{"compound": "rhombohedral YPdAl4Ge2", "space_group": "R-3m, rhombohedral", "method": "DFT-r2SCAN", "ΔE_f [eV/atom]": -0.61}
{"compound": "WC-type VN", "space_group": "P-6m2", "observed": "VN (NaCl type, Fm-3m): density 6.102 g/cm³ (X-ray density); VN (cubic, Fm-3m): cohesive energy 6.24 eV per atom (atomization enthalpy at 298 K, thermochemical cycle)", "method": "DFT-r2SCAN", "mass density [g/cm³]": 6.36, "ΔE vs. competing phases [meV per atom]": -188, "E_coh per atom [eV/atom]": 6.09, "electronic DOS g(E_F) [per eV per atom]": 0.10}
{"compound": "Er contact to Ga2AsSb(001)", "method": "DFT-r2SCAN", "interface energy per unit area [J m-2]": -3.44}
{"compound": "Ta(110)–ML MoSSe (Se side down) interface", "method": "r2SCAN+rVV10 with HSE06 band edges", "remark": "this method failed a lab check: a barrier's change between two contacts, against spectra", "n-type Schottky barrier height [eV]": 0.952, "p-type Schottky barrier height [eV]": 0.996}
{"compound": "Cmcm ZrGe2(010) on Fm-3m CaSe(100)", "method": "r2SCAN+rVV10", "shortest film–substrate distance [angstrom]": 2.59, "interface dipole potential step ΔV [eV]": 1.10}
{"compound": "W5Si3(110) (I4/mcm)/Nb4O5(100) (P4_2/nmc) stack", "method": "r2SCAN+rVV10", "interfacial work of separation [J m-2]": 3.93, "shortest film–substrate distance [angstrom]": 2.08, "V_CPD [eV]": 0.764}
{"compound": "AlGaN2(010) (Pmc2_1) [wurtzite (10-10)] covered by Hf(10-10) (P6_3/mmc), lattice match 3", "method": "r2SCAN+rVV10 with HSE06 band edges", "remark": "this method failed a lab check: a barrier's change between two metals on one substrate", "n-type Schottky barrier height [eV]": 1.44, "p-type Schottky barrier height [eV]": 2.95}
{"compound": "RuS2(100) (Pa-3)/La2O2S(01-11) (P-3m1) heterointerface", "method": "r2SCAN+rVV10 with HSE06 band edges", "VBO (RuS2 − La2O2S) [eV]": 0.514, "CBO (RuS2 − La2O2S) [eV]": -1.82}